Mg2HfTi2CN4 (R3m) | DFT (r2SCAN) | net magnetic moment μ: 0.00 μB per atom
D023 Pd3Tl | DFT (r2SCAN) | net magnetic moment μ: 0.00 μB per atom
ZrTiNi2 (Amm2) | DFT (r2SCAN) | net magnetic moment μ: 0.00 μB per atom
CuMnO2 (Cmcm) | r2SCAN+U | net magnetic moment μ: 0.00 μB per atom
YAu3Zn2 (P-3m1) | DFT-PBEsol | net magnetic moment μ: 0.00 μB per atom
Mg5Pd6Bi (P4/mmm) | DFT (r2SCAN) | net magnetic moment μ: 0.00 μB per atom
ZrSn(BO3)2 (R-3) | DFT (r2SCAN) | net magnetic moment μ: 0.00 μB per atom
SrSi4O9 (P2_1) | DFT (r2SCAN) | net magnetic moment μ: 0.00 μB per atom
Gd3Lu4ScH8O8 (P-4) | DFT (r2SCAN) (remark: the magnetic order is undecided) | net magnetic moment μ: 0.29 μB per atom
CoPd2 (I4/mmm) | DFT (r2SCAN) | net magnetic moment μ: 0.91 μB per atom
RbBa3Si4 (Pmmn) | r2SCAN+rVV10 | net magnetic moment μ: 0.00 μB per atom
CuGaI4 (I-4) | hybrid DFT (HSE06) | net magnetic moment μ: 0.00 μB per atom